## monoclinic Pt2NiCuAl6 (Cm, monoclinic)
r²SCAN results
DOS within ~0.2 eV of E_F: 0.200 states/eV per atom

## PtNiAl2 (Fm-3m), (110) surface, 8.4 Å film
GGA-PBEsol results
remark: doubtful
DOS within ~0.2 eV of E_F: 0.467 states/eV per atom

## tetragonal ordered Mg0.5Zn0.5Sc (P4mm, tetragonal), (110)-oriented surface, 4.4 Å film
HSEsol results
DOS within ~0.2 eV of E_F: 0.711 states/eV per atom

## Ti3Ni3GeSi2, (10-10) film, about 10 Å thick (on the ordered crystal's own axes), with V for the outermost Si
r²SCAN results
DOS within ~0.2 eV of E_F: 0.640 states/eV per atom
spin polarization ratio near the Fermi energy: 16.86 %
largest single-site spin moment (m_max): 2.139 μ_B

## tetragonal Nb4AlB (P4/mcc, tetragonal), (101)-oriented surface, 3.9 Å film
HSE12 results
DOS within ~0.2 eV of E_F: 0.472 states/eV per atom

## orthorhombic Ti4Fe2As3 (Amm2, orthorhombic)
HSE results
DOS within ~0.2 eV of E_F: 0.292 states/eV per atom
spin polarization ratio near the Fermi energy: -13.55 %
largest single-site spin moment (m_max): 2.787 μ_B

## Pd5Zn (P-62m), (10-10) surface, 4.1 Å film
HSE results
DOS within ~0.2 eV of E_F: 0.903 states/eV per atom

## monoclinic Ta2NiSi2 (C2/m, monoclinic), (100)-oriented surface, 8.3 Å film
r²SCAN results
DOS within ~0.2 eV of E_F: 0.661 states/eV per atom

## orthorhombic Ti2BN (Cmcm, orthorhombic)
r²SCAN results
DOS within ~0.2 eV of E_F: 0.342 states/eV per atom

## YNiAl3 (Pnma), (001) surface, 10.6 Å film
HSEsol results
DOS within ~0.2 eV of E_F: 0.370 states/eV per atom

## monoclinic Zr2NiSi2 (C2/m, monoclinic), (010)-oriented surface, 5.8 Å film
LDA results
DOS within ~0.2 eV of E_F: 0.906 states/eV per atom

## tetragonal Ti2MnIn (P4/mmm, tetragonal), (110)-oriented surface, 4.3 Å film
HSE results
DOS within ~0.2 eV of E_F: 0.444 states/eV per atom

## Ta2CN (P-6m2), (11-20) surface, 7.4 Å film
GGA-PBEsol results
DOS within ~0.2 eV of E_F: 0.620 states/eV per atom

## trigonal PtNi3Al6 (P3m1, trigonal)
HSE results
DOS within ~0.2 eV of E_F: 0.186 states/eV per atom

## Mn5Fe2Ni3 (P4/mmm), (110) surface, 6.0 Å film
GGA-PBEsol results
remark: doubtful
DOS within ~0.2 eV of E_F: 0.909 states/eV per atom
spin polarization ratio near the Fermi energy: 19.34 %
largest single-site spin moment (m_max): 3.615 μ_B

## tetragonal SrTaIr2Al (I-4m2, tetragonal), (100)-oriented surface, 6.3 Å film
mTASK results
DOS within ~0.2 eV of E_F: 0.540 states/eV per atom

## hexagonal PdS (P63/mmc, hexagonal), (11-20)-oriented surface, 5.4 Å film
r²SCAN results
DOS within ~0.2 eV of E_F: 0.582 states/eV per atom

## Au2AgAl (P4/mmm), (110) surface, 6.6 Å film
AM05 results
remark: doubtful
DOS within ~0.2 eV of E_F: 0.293 states/eV per atom

## YScGa, (100) film, about 8 Å thick (on the ordered crystal's own axes), with In for the outermost Ga
HSE results
DOS within ~0.2 eV of E_F: 1.131 states/eV per atom

## tetragonal TiMoCu (P4/nmm, tetragonal), (100)-oriented surface, 4.7 Å film
GGA-PBEsol results
DOS within ~0.2 eV of E_F: 1.027 states/eV per atom

## monoclinic W7Mo5 (C2/m, monoclinic), (100)-oriented surface, 6.7 Å film
r²SCAN results
DOS within ~0.2 eV of E_F: 0.832 states/eV per atom

## orthorhombic ordered Zr0.5Ti0.5Si2 (Pmma, orthorhombic), (100)-oriented surface, 7.2 Å film
r²SCAN+D3(BJ) results
DOS within ~0.2 eV of E_F: 0.395 states/eV per atom

## hcp Ba (P63/mmc, hexagonal), (0001)-oriented surface, 7.1 Å film
MS-PBEl results
DOS within ~0.2 eV of E_F: 2.105 states/eV per atom

## orthorhombic La3FeC3 (Cmcm, orthorhombic), (001)-oriented surface, 13.6 Å film
GGA-PBEsol results
DOS within ~0.2 eV of E_F: 0.698 states/eV per atom
spin polarization ratio near the Fermi energy: 2.31 %
largest single-site spin moment (m_max): 0.583 μ_B